Computed values

Formula	Space group	Case	Functional	Remark	Result
In3AlAs2Sb2	P-4m2	-	PBEsol	-	calculated band gap 0.00 eV
Zr2In	Cmcm	-	HSE06	-	density of states within about 0.2 eV of the Fermi level 0.614 states/eV per atom
Ca2CuF8	C2/m	(010) biaxial strain, ε = +3%	PBEsol	-	volume 13.5 Å³ per atom
TaMoCo3Al3	Pmm2	-	r2SCAN	-	density of states within about 0.2 eV of the Fermi level 0.475 states/eV per atom; spin polarisation near the Fermi level 12.00 %; largest spin moment on one atom 1.889 μB
Al6N3PAs2	P3m1	-	LDA	doubtful: it includes the strain energy of another functional's geometry	formation energy -0.81 eV per atom
BaCa2NP	P4/mmm	-	SevenNet-l3i5 (machine-learned potential)	-	elastic constant C44 23.32 GPa; Poisson's ratio (Hill average) 0.222; longitudinal speed of sound in a polycrystal 5.248 km/s; transverse speed of sound in a polycrystal 3.137 km/s; elastic Debye temperature 352.6 K
Ge3SeTe2	Pmmn	-	PBEsol	-	lattice constant a 4.103 Å; lattice constant b 12.28 Å; lattice constant c 5.854 Å; density 6.213 g/cm³; mean distance to the nearest neighbour 2.779 Å
NaReF6	Fm-3m	-	LDA	-	magnetic moment 0.25 μB per atom
RbHgBr3	Pm-3m	-	PBEsol	-	volume 33.6 Å³ per atom
FeAg2Al3Ga3	P-62m	-	PBEsol	-	formation energy -0.07 eV per atom
Ir3Rh3Pt2Al8	Fmm2	Fmm2 order with 57% unlike pairs	MS1	-	density of states within about 0.4 eV of the Fermi level 0.261 states/eV per atom
Co2Ag3Al2	C2/m	-1.6% biaxial strain in the (001) plane	PBEsol	-	density of states within about 0.2 eV of the Fermi level 0.657 states/eV per atom; energy relative to the unstrained cell 2.577 meV/atom; mean in-plane stress, positive in tension -1.874 GPa
CrIr3Ru2	Amm2	under uniaxial strain of -1% in the [010] direction	r2SCAN	-	longest distance from Ru to its first shell of neighbours 2.738 Å; mean transverse strain 0.230 %
HfW2O8	P-3m1	-	PET-OMAD-S+D3(BJ) (machine-learned potential)	-	elastic constant C11 100.8 GPa; elastic constant C12 90.80 GPa; elastic constant C13 27.91 GPa; elastic constant C33 24.44 GPa; elastic constant C44 3.47 GPa
MgScIr4	F-43m	-	HSE06	-	volume 16.3 Å³ per atom
In4P3Bi	I-42m	-	PET-OMAD-S (machine-learned potential)	-	bulk modulus 53 GPa